Compound, Symmetry, System, Method, Cleavage energy [J m-2]
Mo4S5Se2Te, "Pm, no. 6", "2D sheet, 2 layers thick", r2SCAN+D3(BJ)-ATM+SOC, 0.3
aluminum thiophosphate, "C2/m, no. 12", "2D sheet, 2 layers thick", r2SCAN+D3(BJ), 0.3